In3Mo2Sb (Fmm2) was studied in PBEsol (remark: without LO-TO splitting), where its highest Γ-point phonon frequency equals 229 cm-1.
Al2As3In (Imm2) (under biaxial strain of -2.4% in the (001) plane) was studied in r²SCAN (remark: without LO-TO splitting), where its highest Γ-point phonon frequency equals 371 cm-1.